DFT results

r2SCAN gives a (110) slab of Pt7Li4As6 (Im-3m, No. 229) a γ_surf of 1.0 J m-2.
r2SCAN predicts that the (100) surface of Cs2RbTeF (Imma) has a γ_surf of 0.2 J m-2.